{"formula": "BeTe", "sg": "No. 166", "xc": "hybrid DFT (HSE06)", "calculated electronic band gap [eV]": 2.64, "expt.": "BeTe (F-43m): band gap 2.8 eV"}
{"formula": "ErZnTl", "sg": "No. 194", "xc": "DFT (r2SCAN)", "hyperbolic window width [eV]": 0.16, "mean interband ε″ (800–2500 nm)": 38}
{"formula": "CH6CaN2O10Re2", "sg": "P-1", "xc": "r²SCAN+rVV10", "V/N [A^3/atom]": 11.7}
{"formula": "RbLiZrTe3", "sg": "No. 11", "xc": "r²SCAN+rVV10", "electron occupation of the 4p subshell per rubidium atom": 6.0, "occupied Rb 4p band center relative to the valence band maximum [eV]": -11.38, "electron occupation of the 4d subshell per zirconium atom": 2.7, "electron occupation of the 5s subshell per tellurium atom": 1.8, "occupied Te 5s band center relative to the valence band maximum [eV]": -10.48, "electron occupation of the 5p subshell per tellurium atom": 4.8}
{"formula": "(NH4)2C8O4F4", "sg": "No. 12", "xc": "hybrid DFT (HSE06)", "calculated minimum direct band gap [eV]": 4.47, "calculated SOC-corrected band gap [eV]": 4.28}
{"formula": "Ho6MnTe2", "sg": "No. 189", "xc": "r²SCAN+rVV10", "resistivity × MFP, worst axis [×10⁻¹⁶ Ω m²]": 65.1, "spin polarization of the current [%]": -22}
{"formula": "Ca3TaNb3N8", "sg": "No. 166", "xc": "DFT (r2SCAN)", "unsigned quadrupole coupling constant (QCC) of Ta [MHz]": 82.5, "highest nuclear quadrupole resonance frequency of tantalum [MHz]": 17.7, "principal component of the electric field gradient at the niobium site [×10²¹ V/m²]": 1.43, "Nb quadrupolar asymmetry parameter ηQ": 0.04, "unsigned quadrupole coupling constant (QCC) of Nb [MHz]": 11.1, "highest nuclear quadrupole resonance frequency of niobium [MHz]": 1.85}
{"formula": "Y6Co2Sn", "sg": "Immm", "xc": "DFT (r2SCAN)", "average Bader charge of Y [e]": 1.08, "average Bader charge of Co [e]": -2.04, "average Bader charge of Sn [e]": -2.40}
{"formula": "SrMgAl2Sn", "sg": "No. 44", "xc": "DFT (r2SCAN)", "absorptive part of the interband relative permittivity at 3 eV": 21, "absorptive part of the interband relative permittivity at 5 eV": 4.4}
{"formula": "Ag4SbS5", "sg": "I4/m", "xc": "DFT (r2SCAN)", "density of states at the Fermi energy [per eV per atom]": 0.46}
{"formula": "CsIrNbO6", "sg": "No. 74", "xc": "DFT (r2SCAN)", "magnetic moment [Bohr magnetons per atom]": 0.00}
{"formula": "VCoAl5", "sg": "P4/mmm", "xc": "DFT (r2SCAN)", "CIELAB lightness L*": 75, "a*": 3, "b*": 4, "C* value in CIELAB color space": 5}
{"formula": "Mg4Rh3", "sg": "I4/mmm", "xc": "DFT (r2SCAN)", "average Bader charge of Mg [e]": 1.53, "average Bader charge of Rh [e]": -2.04}
{"formula": "Cd4SeF6", "sg": "No. 166", "xc": "DFT (r2SCAN)", "CBM effective mass [m_0]": 0.24}
{"formula": "monoclinic ZnP2", "xc": "DFT (r2SCAN)", "single-crystal elastic constant C44 [GPa]": 34.0, "single-crystal elastic constant C55 [GPa]": 54.0, "single-crystal elastic constant C66 [GPa]": 57.8, "single-crystal elastic constant C15 [GPa]": -5.7, "single-crystal elastic constant C25 [GPa]": 7.2, "single-crystal elastic constant C35 [GPa]": 1.7}
{"formula": "NaTl2NpBr6", "sg": "No. 14", "case": "237Np Mössbauer resonance", "xc": "DFT (r2SCAN)", "Np Mössbauer shift δ (w.r.t. NpAl2) [mm/s]": 29}
{"formula": "Ru2CrSi", "sg": "Fm-3m", "xc": "DFT (r2SCAN)", "Pugh ratio (K/G)": 1.64, "longitudinal wave velocity [km/s]": 7.32, "vt [km/s]": 4.24, "average acoustic velocity [km/s]": 4.71, "T_Debye [K]": 601, "minimum lattice thermal conductivity [W/m·K]": 1.6}
{"formula": "Mg3Ag2Ga9", "sg": "Immm", "xc": "DFT (r2SCAN)", "electron occupation of the 4d subshell per silver atom": 9.7, "barycentre of the filled part of the Ag 4d band referenced to the Fermi energy [eV]": -5.95, "electron occupation of the 4s subshell per gallium atom": 1.2, "barycentre of the filled part of the Ga 4s band referenced to the Fermi energy [eV]": -6.75, "electron occupation of the 4p subshell per gallium atom": 2.5, "barycentre of the filled part of the Ga 4p band referenced to the Fermi energy [eV]": -3.90}
{"formula": "TiNbMoZn", "sg": "P4mm", "xc": "DFT (r2SCAN)", "electron occupation of the 3d subshell per zinc atom": 9.9, "barycentre of the filled part of the Zn 3d band referenced to the Fermi energy [eV]": -7.16}
{"formula": "CuPt2Se4", "sg": "P2/m", "xc": "DFT (r2SCAN)", "mean Cu Bader volume [Å^3]": 15.8, "mean Pt Bader volume [Å^3]": 18.2, "mean Se Bader volume [Å^3]": 23.2}
{"formula": "Mg5Pd2", "sg": "No. 194", "xc": "DFT (r2SCAN)", "shear modulus G [GPa]": 27.1, "Young's modulus of elasticity [GPa]": 71.8, "lateral contraction ratio ν": 0.32, "theoretical density [g/cm3]": 4.20, "bulk modulus under hydrostatic loading [GPa]": 67.1, "universal elastic anisotropy index": 0.13}
{"formula": "Sr2Au6Si3", "sg": "No. 189", "xc": "DFT (r2SCAN)", "absorptive part of the interband relative permittivity at 3 eV": 8.2, "absorptive part of the interband relative permittivity at 5 eV": 5.6}
{"formula": "TmMn6Ga2Sn4", "sg": "No. 191", "xc": "DFT (r2SCAN)", "density of states at the Fermi energy [per eV per atom]": 0.60}
{"formula": "Y12Ge5S28", "sg": "No. 1", "xc": "hybrid DFT (HSE06)", "calculated electronic band gap [eV]": 1.95, "expt.": "Y6Ge2.5S14 (alloy, hexagonal, P63): band gap 1.71 eV"}